Calculations on Cl3 Cs2 Fe2 I3 (No. 8) with AM05+U (remark: doubtful) yield a direction-averaged hole mass m_h (harmonic mean) of 0.977 m₀.